{"formula": "La2PtI2", "sg": "P-3m1", "xc": "r2SCAN+rVV10", "ΔE_f [eV/atom]": -1.5}
{"formula": "hexagonal SrSnN2", "sg": "P63/mmc", "xc": "DFT-r2SCAN", "ΔE_f [eV/atom]": -0.4}